CsSbSn [P63mc, no. 186] was studied in DFT (PBEsol), where its calculated energy gap equals 0.34 eV.

CoPTe(010) [Pca21, no. 29] (slab thickness = 17.4 Å) was studied in HSE06 hybrid DFT, where its calculated energy gap equals 1.10 eV.

In the lab, bulk GeY (Cmcm) shows a band gap of 0 eV (metallic, no gap). Within HSE06 hybrid DFT, CrB-type GeY(110) (slab thickness = 3.9 Å) is found to have a calculated energy gap of 0.00 eV.

The (100) surface of Lu2Au2In [P4/mbm] (7.7 Å film) was studied in HISS, where its calculated energy gap equals 0.00 eV.

Within HSE06 hybrid DFT, a (100) film of RhPdAs (about 8 Å thick (on the ordered crystal's own axes), with Co for the outermost Rh) is found to have a calculated energy gap of 0.00 eV.

Within HSE06 hybrid DFT, GaInTe3 [P21/c, no. 14] is found to have a calculated energy gap of 1.38 eV.

Within HSE06 hybrid DFT, GeO8TiZr2(100) [Cmmm, no. 65] (slab thickness = 9.9 Å) is found to have a calculated energy gap of 2.79 eV.

Within GLLB-SC, BeSe4Zn3 [P-43m, no. 215] is found to have a calculated energy gap of 3.05 eV.

A sheet of VTeSe4 [P-1] (2 layers) was studied in r²SCAN+D3(BJ), where its calculated energy gap equals 0.00 eV.

Within GAM, BeBr3Tl(001) [C2/m, no. 12] (slab thickness = 5.4 Å) is found to have a calculated energy gap of 3.73 eV.

Within N12-SX, ordered RbAlSe1.5S0.5 [Pm, no. 6] is found to have a calculated energy gap of 3.75 eV.

Within HISS, Pd2S2Y7(010) [Imm2, no. 44] (slab thickness = 14.9 Å) is found to have a calculated energy gap of 0.00 eV.